At the r²SCAN molecular dynamics level, the recoil ejection of Cl from the surface of initially bare Al(110), then modified (added Cl: 6.7 per nm²) (kick along the outward normal to the Cl atom, which has 1 Cl-Al bond to the surface and is outermost, 0.90 nm² cell at 0 K, one trajectory after a recoil of 4.793 eV) shows a magnetic moment within the Cl's atomic spheres (at 10.3 fs) of 0.00 μB, a magnetic moment within the Cl's atomic spheres (at 22.6 fs) of 0.00 μB, a magnetic moment within the Cl's atomic spheres (at 37.05 fs) of 0.00 μB, a magnetic moment within the Cl's atomic spheres (at 51.19 fs) of 0.00 μB, a magnetic moment within the Cl's atomic spheres (at 71.23 fs) of 0.00 μB and a magnetic moment within the Cl's atomic spheres (at 94.31 fs) of 0.31 μB.

At the HSE06 on r²SCAN geometries level, an O atom (bonded to 1 In and 3 Zn; to 4 Zn without the defect; 2.26 Å from the defect) at an O vacancy (charge +2; the missing O was bonded to 2 In and 1 Zn; nearest metals In at 2.1 Å, Zn at 2.2 Å, In at 2.3 Å, Zn at 2.6 Å and Zn at 3.2 Å) in In-Zn-O in the amorphous phase (In:Zn at. ratio 1:2) (remark: such values missed their lab check; a learned potential made the glass) shows a quadrupole coupling C_Q of ¹⁷O of -2.36 MHz.

At the ωB97M-V/SMD//B3LYP-D4 level, the oxidative attack of H₂O₂ on the Si–Si bond of SiH(SiH₃)₂–SiH₃ (a cluster representing silicon) in water (extra explicit H2O: 6, etchant: 1 mol/L, reaction type: multistep oxidation) (remark: this method missed its lab check) shows a Gibbs energy of the reactant complex relative to the separated reactants (25 °C) of 31.2 kJ/mol, a Gibbs energy of the first transition state relative to the separated reactants (Si-O forms and 2 H transfers, 25 °C) of 97.8 kJ/mol, a Gibbs energy of the intermediate relative to the separated reactants (with the bond whole, 25 °C) of 91.0 kJ/mol, a Gibbs energy of the second transition state relative to the separated reactants (Si-O forms, Si-Si breaks, O-O breaks and H transfer, 25 °C) of 122.7 kJ/mol and a Gibbs energy of the product complex relative to the separated reactants (25 °C) of -448.7 kJ/mol.

According to optB86b-vdW on r²SCAN geometries, bismuth at a substitutional site (BiRe) in Re (P6₃/mmc) (remark: not checked against measurements) has a solution energy (against bulk Bi) of 3.15 eV.